amorphous SiO<sub>2</sub> with 4.1 OH/nm², band of the Si-O stretch of OH bonded to Si (mixed with the motion of the slab's own bonds; the lower in wavenumber of 2 such; one mode per cell) at the reacting site before the step O-H* + SiH2I2 → O-SiH2I* + HI, 1.5 nm² cell by DFT-PBEsol (remark: such values missed their lab check in r2SCAN+rVV10; one small patch, and a learned potential made the glass; less sure, as it couples to atoms that were held) -> harmonic frequency 899 cm⁻¹
β-trisilicon tetranitride, oxygen-carbon pair (O<sub>N</sub>–C<sub>Si</sub>), charge -1, C1 symmetry, local vibrational mode: the highest of 2, mainly a stretch of N-C, in a phonon gap by RPBE at r2SCAN's lattice (remark: its lab check passed, but had no case like this) -> harmonic vibrational frequency 844 cm⁻¹
m-hafnium dioxide, hydrogen-fluorine pair (H<sub>i</sub>–F<sub>i</sub>), charge +1, C1 symmetry, local vibrational mode: the highest of 3, mainly a stretch of O-H by DFT-r2SCAN -> harmonic vibrational frequency 3561 cm⁻¹, harmonic wavenumber with deuterium substituted for the hydrogen atom of the defect 2590 cm⁻¹, harmonic wavenumber after ¹⁶O → ¹⁸O isotopic substitution of one oxygen atom 0.97 Å from the defect's hydrogen 3550 cm⁻¹
Si(001)-(2×1) surface terminated with hydrogen except at the reaction site, band of the umbrella of CH3 bonded to Ge (one mode per cell) at the reacting site after the step SiH3CH3(g) → SiH3* + CH3* (at the two atoms of one dimer (bare Ge and bare Ge)), 2.4 nm² cell by rev-vdW-DF2 (remark: the product may have lower forms) -> harmonic frequency 1199 cm⁻¹
H-passivated Si<sub>0.5</sub>Ge<sub>0.5</sub>(100)-2×1 surface with one H atom per dimer atom, band of the Ge-H stretch of GeH bonded to two Ge and Si (one mode per cell) at the reacting site before the step Si-H* + Hf(NMe2)4 → Si-Hf(NMe2)3* + HNMe2, 1.2 nm² cell by r2SCAN+rVV10 (remark: one random arrangement of the alloy) -> harmonic frequency 2060 cm⁻¹, anharmonicity-corrected wavenumber (Morse model) 1980 cm⁻¹, harmonic frequency ω of the deuterated analog (D for H) 1467 cm⁻¹
4H-SiC [P63mc], Si on C's site next to interstitial O, 4H polytype, charge +2, C1 symmetry, local vibrational mode: the highest of 5, mostly of atoms other than the defect's O and Si, in a phonon gap by HSE06 at r2SCAN's lattice (remark: its lab check passed, but had no case like this) -> harmonic vibrational frequency 730 cm⁻¹
gaseous Re(OH), name: hydroxorhenium by ωB97X-D3(BJ) -> ω_1 (harmonic, 3 modes in ascending order) 723 cm⁻¹, ω_2 (harmonic, 3 modes in ascending order) 752 cm⁻¹, ω_3 (harmonic, 3 modes in ascending order) 3823 cm⁻¹
alpha-Al2O3 [R-3c], C on Al's site next to C on O's site, charge -1, C1 symmetry, local vibrational mode: the highest of 3, shared by the defect's C and C by DFT-r2SCAN (remark: its lab check passed, but had no case like this) -> harmonic vibrational frequency 1581 cm⁻¹, harmonic LVM frequency ω of the doubly ¹³C-labeled defect (both ¹²C replaced) 1519 cm⁻¹
gaseous PdI2, name: palladium diiodide by ωB97X-D3(BJ) -> ω_1 (harmonic, 3 modes in ascending order) 73 cm⁻¹, ω_2 (harmonic, 3 modes in ascending order) 237 cm⁻¹, ω_3 (harmonic, 3 modes in ascending order) 258 cm⁻¹
gaseous AsCl2, name: arsenic dichloride by ωB97X-D3(BJ) -> ω_1 (harmonic, 3 modes in ascending order) 169 cm⁻¹, ω_2 (harmonic, 3 modes in ascending order) 420 cm⁻¹, ω_3 (harmonic, 3 modes in ascending order) 444 cm⁻¹